Calculated properties

- a regular Si-Si bond near the interface of SiO2 on Si(001), 0.2 Å into the amorphous SiO2 from interface 2, total charge 0, reaction: Si-Si + HCl → Si-Cl + H-Si: HISS (remark: one path at one site in one model; an end point may not be fully relaxed; the path dips below its end; not checked against measurements) E_FS − E_IS 1.89 eV
- non-defect O atom near the interface of a-InGaZn₄O₇ with an a-Al₂O₃ overlayer, 1.3 Å into the amorphous Al2O3 from interface 2, total charge +1, reaction: O-H → H on another O, sought towards the channel's middle: HISS (remark: one path at one site in one model; the reactants have a lower arrangement; the products have a lower arrangement; not checked against measurements) E_FS − E_IS -0.11 eV